Computed values

Compound	Symmetry	Method	Calculated bandgap [eV]
thallium copper sulfide (TlCu<sub>7</sub>S<sub>4</sub>)	P4/n, #85	HSE06 hybrid DFT	1.57
Cl<sub>8</sub>H<sub>2</sub>KNb	P-1, #2	HSE06 hybrid DFT	3.47